When a short-circuited metal-ferroelectric-metal stack of orthorhombic Pca2_1 ZrO2(001) with NiO2-terminated LaNiO3(001) on both sides (8 cation planes thick, cubic perovskite LaNiO3 strained to fit the film, abrupt single-domain model, polarization counted from cubic fluorite, at the interface that the polarization points away from) is calculated with r2SCAN+rVV10 (remark: not checked against measurements; the electrode is strained by up to 5.7%; an electrode reconstructed), the number of contacts from film Zr to electrode Ni, normalized by interface area is 15.0 per nm², the smallest interatomic separation between film-side Zr and electrode-side Ni is 3.15 Å and the average Zr(film)–Ni(electrode) contact distance is 3.37 Å.